crystal & case & functional & Q$_{Bader}$(Y), mean [e] & Q$_{Bader}$(Zr), mean [e] & Q$_{Bader}$(O), mean [e] & Q$_{Bader}$(Cl), mean [e] \\
\hline
Y,Cl-codoped t-ZrO$_2$ (P42/nmc) with 6.25% Y on the cation sublattice and 3.12% Cl on the anion sublattice & cell and ions relaxed to zero stress, single Zr$_{30}$Y$_2$O$_{62}$Cl$_2$ SQS cell & r2SCAN+rVV10 & 2.25 & 2.68 & -1.35 & -0.69 \\